Calculated properties

formula; theory; remark; energy of the transition state relative to the gas-phase reactant [eV]
reaction Al(C2H5)2(Cp)* → Al(C2H5)(Cp)* + C2H5* on Al/Cu-terminated η2-CuAl(001) (axes b < c < a); rev-vdW-DF2; this method missed its lab check; -1.38